Calculated properties

crystal	symmetry	case	theory	remark	isotropic ¹³C hyperfine coupling a [MHz]	axial ¹³C hyperfine coupling b (A∥ = a + 2b) [MHz]	net spin on the atom (in its Voronoi cell) [electrons]	net s spin on the atom (in its PAW sphere) [electrons]	net p spin on the atom (in its PAW sphere) [electrons]
carbon	Fd-3m	nitrogen–tin defect pair (N(C)–Sn(C)), charge 0, spin 1/2, about Cs symmetry, nucleus: C with 4 C at 1.53 to 1.55 Å, 2.35 Å from the atom with the most spin	HSE06 hybrid DFT	-	14.6	1.49	0.013	0.002	0.005
4H-SiC	P63mc	Sc on Si's site next to interstitial O, 4H polytype, charge +1, spin 1, on the quasi-cubic site of Si, about C1 symmetry, nucleus: C with 3 Si at 1.85 to 1.88 Å and 1 Sc at 2.13 Å, 3.68 Å from the atom with the most spin	HSE06 hybrid DFT	the ground state is unsure	25.7	23.7	0.489	0.016	0.268